Calculated properties

Calculations on the recoil ejection of F from the surface of ML MoS2:F (F in place of S, 1.4 per nm²) (kick along the outward normal to the F atom, which has 3 F-Mo bonds to the surface and lies 0.27 Å below the highest atom, 1.40 nm² cell at 0 K) with r²SCAN molecular dynamics (remark: not checked against measurements; the fragment may still share charge with the slab where its flight was stopped) yield an estimated outward kinetic energy of the ejected F atom after a recoil of 5.063 eV of 0.19 eV.